{"formula": "m-hafnium oxide", "case": "oxygen vacancy complexed with an oxygen vacancy, at O sites with 4 Hf neighbors (average 2.20 Å) and 3 Hf neighbors (average 2.08 Å), spin moment 0 μB in the +2 charge state and 1 μB in the +1 charge state, with the +2 charge state in a metastable structure", "xc": "HSE06", "remark": "the pair isn't bound at some charges; such values missed their lab check", "E(q = +2, Req of q = +1) − E(q = +2, Req of q = +2) [eV]": 0.83, "SHR in charge state +2, from the geometry of charge state +1": 27, "ħΩ (charge +2, +2/+1 configuration coordinate) [meV]": 23, "E(q = +1, Req of q = +2) − E(q = +1, Req of q = +1) [eV]": 0.82, "SHR in charge state +1, from the geometry of charge state +2": 27, "ħΩ (charge +1, +2/+1 configuration coordinate) [meV]": 23}